First-principles data

According to DFT (PBEsol), Al4Ni3Rh (P4/mmm, No. 123) (remark: without LO-TO splitting) has a top optical phonon of 401 cm-1.
According to SevenNet-l3i5 (machine-learned potential), Hg4ZnS2Se3 (I-4m2, No. 119) (remark: without LO-TO splitting) has a top optical phonon of 242 cm-1.